| Formula | Space group | Functional | net magnetization [Bohr magnetons per atom] |
|---|---|---|---|
| La₃GaGe₃ | Imm2 | r2SCAN | 0.13 |